Computed values

| Crystal | Method | Remark | Result |
|---|---|---|---|
| ScSe on 4H-SiC(000-1) | r2SCAN with HSE06 band edges | this method failed its lab check | electron barrier height 2.15 eV; hole barrier height 0.99 eV |
| MgTe2O5(001) [Pbcn]/Sr3SiO5(100) [P4/ncc] heterojunction | r2SCAN+rVV10 with HSE06 band edges | - | barrier height for holes going from the film to the substrate 0.78 eV; barrier height for electrons going from the substrate to the film -1.56 eV |
| MgSiAs2(110) [I-42d]/CdGeAs2(110) [I-42d] heterojunction | r2SCAN+rVV10 with HSE06 band edges | this method missed its lab check | barrier height for holes going from the film to the substrate -0.67 eV; barrier height for electrons going from the substrate to the film 0.64 eV |
| I4/mcm V5Si3(110) on F-43m SiC(100) | r2SCAN+rVV10 with HSE06 band edges | this method failed a lab check: a barrier's change between two metals on one substrate | electron barrier height 0.50 eV; hole barrier height 1.73 eV |
| TiGe2/3C-SiC(001) Schottky contact | r²SCAN | - | areal energy density of the interface 2.29 J/m^2 |
| In0.25Ga0.75As0.0625Sb0.9375/GaSb on AlSb(001) | HSE06 + SOC | - | barrier height for electrons going from the first layer to the second layer 0.165 eV; barrier height for holes going from the first layer to the second layer -0.016 eV; calculated band gap Eg of the first layer 0.317 eV; calculated band gap Eg of the second layer 0.466 eV |
| BaZrO3(100) [Pm-3m]/Ti(10-10) [P63/mmc] | r2SCAN+rVV10 | it rests on a soft mode; this method missed its lab check | out-of-plane static εr of the film 48.6 |
| ZrB12/c-BN(001) Schottky contact | r2SCAN with HSE06 band edges | this method failed its lab check | electron barrier height 2.71 eV; hole barrier height 3.08 eV |
| crystalline NbTaN2 electrode on a-HfSiO4, with 2 interfacial O atoms per nm² | r²SCAN | a learned potential made the glass; this method failed its lab check | effective work function of the metal on the dielectric 4.243 eV |
| GaS(0001) [P63/mmc]/CsN3(112) [I4/mcm] heterojunction | r2SCAN+rVV10 with HSE06 band edges | - | barrier height for holes going from the film to the substrate -0.36 eV; barrier height for electrons going from the substrate to the film -3.48 eV |
| TbHg(100) [Pm-3m]/Nb5Si3(100) [I4/mcm] | r2SCAN+rVV10 | - | separation work 3.07 J/m^2; minimum interfacial distance 2.73 Å; contact potential -0.97 eV |
| Si2CN4(100) [Aea2]/Rh(111) [Fm-3m] | r2SCAN+rVV10 | an idealized interface; this method failed its lab check | reciprocal of the relaxed-ion interface capacitance per unit area -1.7 m²/F; static EOT adder with relaxed ions -0.6 Å |